Computed values

Formula  Space group  Functional  Result
h-BN  -  a calculation of masses (PBEsol's bands fitted to HSE06's, without spin-orbit coupling)  assured DOS mass md* for electrons from HSE06 2.41 m_0
ScHSe  P-6m2, #187  a calculation of masses (PBEsol's bands fitted to HSE06's, with spin-orbit coupling)  assured DOS mass md* for electrons from HSE06 1.08 m_0
RaS  Cmcm, #63  a calculation of masses (PBEsol's bands fitted to HSE06's, without spin-orbit coupling)  assured DOS mass md* for electrons from HSE06 0.51 m_0
SrMg2Sb2  P-3m1  a calculation of masses (PBEsol's bands fitted to HSE06's, without spin-orbit coupling)  assured DOS mass md* for electrons from HSE06 1.06 m_0
AlCuGeSe4  I-4, #82  a calculation of masses (PBEsol's bands fitted to HSE06's, with spin-orbit coupling)  assured DOS mass md* for electrons from HSE06 0.57 m_0; limited electron density-of-states effective mass (HSE06) 0.57 m_0
ZrSeS  P3m1, #156  a calculation of masses (PBEsol's bands fitted to HSE06's, with spin-orbit coupling)  assured DOS mass md* for electrons from HSE06 2.01 m_0
In3CaP3  P3m1, #156  HSE06  assured DOS mass md* for electrons from HSE06 0.11 m_0; valence band complexity factor Nv*K* from HSE06 2.6; valence-band DOS effective mass md* from HSE06 0.45 m_0; HSE06 hole effective mass along the lightest direction 0.10 m_0; HSE06 hole effective mass along the heaviest direction 0.98 m_0; min[E_VB1(k) − E_VB2(k)] for the top two valence bands near the VBM (HSE06) 0.63 eV